| Crystal | Space group | Functional | K_0 [GPa] | expt. |
|---|---|---|---|---|
| Dy3Ni6Ga2 | Im-3m | r2SCAN+rVV10 | 116 | - |
| Pb7TeBr12 | R-3, #148 | r2SCAN+rVV10 | 11 | - |
| Ra3Ga | P63/m | r2SCAN meta-GGA | 12 | - |
| LaIr2Ge2 | P4/nmm, #129 | r2SCAN meta-GGA | 162 | - |
| sulvanite Cu3NbTe4 | P-43m, #215 | r2SCAN meta-GGA | 34 | - |
| Ba3Sb2S7 | C2/c, #15 | r2SCAN+rVV10 | 29 | - |
| MnCr2Se4 | C2/m, #12 | r2SCAN meta-GGA | 62 | - |
| Ti6Ga4N | C2221, #20 | r2SCAN meta-GGA | 132 | - |
| Ag2CdGeTe2S2 | C2, #5 | r2SCAN meta-GGA | 47 | - |
| Ca5Si2N6 | C2/c, #15 | r2SCAN meta-GGA | 105 | - |
| In2V2O7 | Pnma, #62 | r2SCAN+U+rVV10 | 218 | - |
| yttrium nickel borocarbide | I4/mmm, #139 | r2SCAN meta-GGA | 194 | bulk modulus = 200 GPa (298 K, compression under pressure) |
| orthorhombic dysprosium orthoaluminate | - | r2SCAN meta-GGA | 213 | - |
| Cu7Te4 | P-3m1, #164 | r2SCAN+rVV10 | 57 | - |
| K2AuP | Cmcm, #63 | r2SCAN meta-GGA | 25 | - |
| SrHf(BO3)2 | R-3, #148 | r2SCAN meta-GGA | 112 | - |
| Sc9Cd3O2 | P-3m1, #164 | r2SCAN meta-GGA | 85 | - |
| K3Cu3Nb2Se8 | C2/c | r2SCAN+rVV10 | 20 | - |
| Ag2ZnMnO4 | P2/m, #10 | r2SCAN+U | 147 | - |
| Zr6MnZn5 | P4/mmm, #123 | r2SCAN meta-GGA | 105 | - |
| CaMg8Al4 | I4/mmm | r2SCAN meta-GGA | 48 | - |
| Mg2Ge3O8 | C2/m, #12 | r2SCAN meta-GGA | 162 | - |
| ZrRh2Cu | P4/mmm, #123 | r2SCAN meta-GGA | 200 | - |
| Cu2Al2TeSe3 | C2, #5 | r2SCAN meta-GGA | 67 | - |